Simulation summary

bare MgO(100), ordered monolayer of the carboxylic acid C13H26O2 (R-COOH → RCOO* + H*, R = dodecyl, H* on a surface anion), 3.25 molecules per nm², 2 per cell by optB88-vdW on rev-vdW-DF2 geometries (remark: not checked against measurements) → grafting energy per molecule from the vapour onto the ungrafted surface (favourable when negative) -2.81 eV
amorphous Ga-Zn oxide (Ga:Zn = 1:2), Zn atom (bonded to 4 O; 3.49 Å from the defect) at an O vacancy (charge 0; the missing O was bonded to 1 Ga and 3 Zn; nearest metals Zn at 1.4 Å, Ga at 1.7 Å, Zn at 2.5 Å, Zn at 2.7 Å and Zn at 2.8 Å) by LAK on r²SCAN geometries (remark: such values missed their lab check; a learned potential made the glass; the sign means little, as η is near 1) → ⁶⁷Zn NQCC (C_Q) 22.5 MHz
nitrogen diffusion along the Σ9 (114)[1-10] symmetric tilt grain boundary in bcc W by PBEsol (remark: the same calculation in r2SCAN missed its lab check) → relative energy of substitutional N, referenced to the most stable N state there 1.17 eV, energy of N in the interstitial position above its ground-state configuration there 0.00 eV
H_i in a-In-Sn-Zn-O (In:Sn:Zn = 4:1:1), sample #6, 150 atoms by r2SCAN (remark: a learned potential made the glass; not checked against measurements) → average energy across every O site relative to the most stable form found, +1 charge state 0.93 eV, energy standard deviation across all O sites, charge +1 0.41 eV